When a neutral vacancy on the O sublattice (VO) (5-fold site) in Ba6HfO8 in #225 (pure-element reservoirs, 30-atom supercell) is calculated with r²SCAN, the formation energy E_f is 6.07 eV.

We ran GGA-PBEsol on a neutral Hg-on-Te antisite (HgTe) (next to 2 Cd and 2 Hg) in BeCd2HgTe4 in #25 (pure-element reservoirs, 32-atom supercell) and found that its formation energy E_f is 1.54 eV.

When a neutral vacancy on the Pd sublattice (VPd) (13-fold site) in Pd4GaAl3 in #146 (pure-element reservoirs, 32-atom supercell) is calculated with r²SCAN, the formation energy E_f is 2.18 eV.

When a neutral In vacancy (site 2 of 3) in In3Ga4AlAs8 in Cm (32-atom cell, from the pure elements) is calculated with PET-OMat-S+D3(BJ) (machine-learned potential), the formation energy E_f is 2.81 eV.

When a neutral vacancy on the O sublattice (VO) (site 3 of 4) in Lu2Si2O7 in #14 (pure-element reservoirs, 44-atom supercell) is calculated with SevenNet-0+D3(BJ) (machine-learned potential), the formation energy E_f is 6.77 eV.

When a neutral vacancy on the N sublattice (VN) in Ba4Zn4N in #139 (pure-element reservoirs, 36-atom supercell) is calculated with r²SCAN, the formation energy E_f is 1.29 eV.

When a neutral Zr vacancy (site 4 of 5) in ScZr12Al3 in P4/mmm (32-atom cell, from the pure elements) is calculated with SevenNet-l3i5 (machine-learned potential), the formation energy E_f is 1.69 eV.

When a neutral vacancy on the N sublattice (VN) (site 4 of 7) in Sc4In2AlN7 in #44 (pure-element reservoirs, 28-atom supercell) is calculated with r2SCAN+D3(BJ)-ATM+SOC, the formation energy E_f is 3.57 eV.

We ran r2SCAN+rVV10 on a neutral vacancy on the Nb sublattice (VNb) in TiSi2NbC4 in #156 (pure-element reservoirs, 32-atom supercell) and found that its formation energy E_f is 4.04 eV.

When a neutral Ga-on-Al antisite (3-fold site) in Ga5Al2N5P2 in P1 (28-atom cell, from the pure elements) is calculated with PET-OMat-S (machine-learned potential), the formation energy E_f is 1.42 eV.

We ran PET-OMat-S (machine-learned potential) on a neutral vacancy on the As sublattice (VAs) (next to 2 Al and 2 In) in In3AlAs2Sb2 in #1 (pure-element reservoirs, 32-atom supercell) and found that its formation energy E_f is 2.44 eV.

We ran GGA-PBEsol on a neutral vacancy on the Y sublattice (VY) in FrY2F7 in #65 (pure-element reservoirs, 30-atom supercell) and found that its formation energy E_f is 19.27 eV.